First-principles data

In experiments on AlAs (F-43m), the ionisation energy is 6 eV. In experiments on AlAs (zincblende, F-43m), the electron affinity is 3.5 eV (298 K). Within DD-RSH-CAM, as a correction to r2SCAN, the (110) surface of B3 aluminum arsenide is found to have an electron affinity χ calculated with DD-RSH-CAM of 3.61 eV and an ionisation energy of the most stable surface (DD-RSH-CAM) of 5.86 eV.
Within DD-RSH-CAM, as a correction to r2SCAN, the (010) surface of AlGaN2 (space group Pmc2_1, #26) is found to have an electron affinity χ calculated with DD-RSH-CAM of 2.03 eV and an ionisation energy of the most stable surface (DD-RSH-CAM) of 7.06 eV.